Q: What does r2SCAN+rVV10 give for an isolated slab with 6 metal-atom layers built from bulk antipolar Pbca Hf0.5Zr0.5O2 in the (001) orientation (indexed on a 10.0 × 5.2 × 5.1 Å cell, Hf and Zr in alternate planes, bare, doped with 2 Y for Hf and 1 O vacancy per 53 Å² cell, dopants in the second cation layer) (remark: not checked against measurements; includes a lasting rearrangement of the host)?
A: The mean effective coordination number of Y is 7.8, the mean bond length of Y is 2.367 Å, the mean Bader charge of Y is 2.25 e, the shortest distance from Y to Y is 4.50 Å, the shortest distance from Y to O vacancy is 1.37 Å and the mean change in the bond vectors far from the dopants is 0.03 Å.